Simulation summary

## monoclinic hafnia, Ti atom occupying a Hf lattice site, charge state 0, defect concentration 1×10²⁰ cm⁻³, orientational average
PBEsol (partly with r²SCAN force constants) + T-matrix and Boltzmann transport results
remark: the same calculation in r2SCAN missed its lab check; the host's anharmonic force constants fit less well than usual
LTC at 300 K with the defect modelled solely by its mass difference ΔM: 12.4 W m⁻¹ K⁻¹
κ$_L$ (300 K, defect IFC perturbation only): 12.1 W m⁻¹ K⁻¹

## CH$_2$NH$_2$* → CHNH$_2$* + H* on Al/Sc-terminated Al$_3$Sc(111)
rev-vdW-DF2 results
remark: this method missed its lab check
forward activation barrier from the adsorbed reactant: 1.11 eV

## beta-MoSi2 in P6222, interstitial H, in the growth that favours it most, with chemical potentials relative to the elements of -0.71 eV for H
r²SCAN with HSE06 band edges results
remark: an unsure finite-size correction; not checked against measurements
defect formation energy at the valence band maximum (q = +1): 2.29 eV
defect formation energy at the valence band maximum (q = -1): 4.01 eV
formation energy with the Fermi level at midgap: 2.56 eV

## copper (Cu) in Fm$\bar{3}$m, substitutional Si-F pair (both on Cu sites), 108-site supercell, 3.97 Å apart, on lattice sites 3.57 Å apart, sharing no host neighbours
r2SCAN meta-GGA results
relaxation volume difference ΔΩ$_{rel}$ (pair minus sum of isolated defects): -0.2 Å3
maximum displacement d$_{max}$ of the host atoms: 0.07 Å
Bader charge on Si: 0.09 e
nearest Si–Cu separation: 2.49 Å
distance of the silicon atom from its nominal lattice position: 0.04 Å
Bader charge on F: -0.75 e

## polar orthorhombic zirconium dioxide, Re atom occupying a Zr lattice site
r2SCAN meta-GGA results
net atomic charge of Re from Bader analysis, defect charge state -3: 1.09 e

## otherwise H-saturated Si(110), reaction AsH3(g) → AsH2* + H* (dissociative adsorption) at two bonded surface atoms (bare Ge and bare Ge), surface cell area 1.25 nm²
transition-state theory on HSE06-D3(BJ)//r²SCAN+rVV10 results
remark: r2SCAN+rVV10 missed its lab check on barriers
log10 of the rate in s⁻¹ per unoccupied site for gas-phase reactant at 1 Torr crossing the barrier at 400 °C: 3.3
log10 of the rate in s⁻¹ per unoccupied site for gas-phase reactant at 1 Torr crossing the barrier at 600 °C: 3.1
log10 of the rate in s⁻¹ per unoccupied site for gas-phase reactant at 1 Torr crossing the barrier at 800 °C: 3.1
log10 of the rate in s⁻¹ per unoccupied site for gas-phase reactant at 1 Torr crossing the barrier at 1000 °C: 3.1
log₁₀ of the first-order rate constant for reaction from the adsorbed state, in s⁻¹, at 400 °C: 7.9
log₁₀ of the first-order rate constant for reaction from the adsorbed state, in s⁻¹, at 600 °C: 9.0

## a-Al$_2$O$_3$ with an OH site density of 7.2 sites/nm², reaction O-H* + MoCl5 → O-MoCl4* + HCl at a full inhibitor layer of hexafluoroacetylacetone (enol) (bound by Hhfac + OH* → C5HO2F6* + H2O; 2.7 per nm²), 1.11 nm² supercell, gas pressure 10 Pa
transition-state theory on r²SCAN+rVV10 results
remark: not checked against measurements; one patch of a glass that a learned potential made; the slab has a lower form; with estimated vibrations
Arrhenius activation energy at 400 °C, relative to the adsorbed state: 2.07 eV
log10(A / s⁻¹) for the reaction from the adsorbed state at 400 °C: 10.3
base-10 logarithm of the unimolecular rate constant from the adsorbed state in s⁻¹ at 400 °C: -5.2
log10 of the back-reaction rate constant in s⁻¹ at 400 °C: 9.4
base-10 logarithm of the reactive sticking coefficient, 400 °C: -19.1

## amorphous In-Ga oxide (In:Ga = 3:1), Ga atom (bonded to 5 O at 1.84 to 2.16 Å), defect-free, quenched sample 4
r²SCAN with semicore states results
remark: such values missed their lab check; a learned potential made the glass
⁷¹Ga QCC (C_Q): -22.7 MHz